Ga3PdIr2 (P4/mmm), (110)-oriented surface, slab thickness = 10.3 Å
functional: HISS
calculated bandgap energy: 0.0 eV

KLiTlSb (R3m), (11-20) surface, 9.4 Å film
functional: HSE12
calculated smallest direct gap: 1.170 eV

ordered In1.5Al2.5N3P (P3m1), Ge substituting for Al (site 2 of 5), 1 out of 15
functional: HISS
density of states N(E) averaged over approximately EF ± 0.4 eV: 0.051 states/eV per atom

Ti5P3 (P6_3/mcm), neutral P self-interstitial, 32 atoms/cell
functional: TM
density of states N(E) averaged over approximately EF ± 0.4 eV: 0.694 states/eV per atom

Bi3Sr2 (Immm)
functional: MS0
density of states N(E) averaged over approximately EF ± 0.2 eV: 0.467 states/eV per atom

Sn2Ni2ScLa (P-3m1), (10-10)-oriented surface, slab thickness = 15.3 Å
functional: r2SCAN+SOC
WF: 4.6 eV

RuLiO3 (R-3c), Mg substituting for Li, 1 out of 8
functional: HSE
remark: doubtful: a missing or small moment may come from starting with too little spin, or none
density of states N(E) averaged over approximately EF ± 0.4 eV: 0.389 states/eV per atom

Co2ScLaGeSi (Imm2)
functional: r²SCAN
enthalpy of formation: -0.6 eV/atom

fergusonite TaLuO4 (C2/c), Re substituting for Lu, Re doping level: 25%
functional: HSE
calculated widest gap in the density of states around EF: 2.458 eV
calculated energy separation between the highest filled and lowest empty states: 1.565 eV
net magnetic moment of the simulation cell (spin only): 2 μB

Al6CuPt (Pmmm), Si substituting for Al (site 1 of 3), 1 out of 24
functional: r2SCAN+D3(BJ)+SOC
density of states N(E) averaged over approximately EF ± 0.4 eV: 0.316 states/eV per atom

TaTi4C5 (I4/m), neutral C vacancy (next to 2 Ta and 4 Ti), 30-atom cell
functional: HSE
density of states N(E) averaged over approximately EF ± 0.4 eV: 0.162 states/eV per atom

GaMnMoN (P-3m1), neutral Mn antisite on the Ga site, 32-atom supercell, referenced to the pure elements
functional: GGA-PBEsol
formation energy E_f: 0.9 eV

AlGa2P3 (C222)
functional: PET-OMAD-S (machine-learned potential)
average volume per atom: 20 Å^3/atom

NiCo2ScC (P4/mmm), neutral Co antisite on the Ni site, 30 atoms/cell
functional: GGA-PBEsol
density of states N(E) averaged over approximately EF ± 0.4 eV: 0.682 states/eV per atom

MnCuYTe3 (Cmcm)
functional: r2SCAN+rVV10
length of lattice vector a: 4.130 Å
lattice parameter b: 14.51 Å
lattice parameter c: 11.31 Å

MoNb2TaGe8 (Pm)
functional: r2SCAN+SOC
density of states N(E) averaged over approximately EF ± 0.4 eV: 0.434 states/eV per atom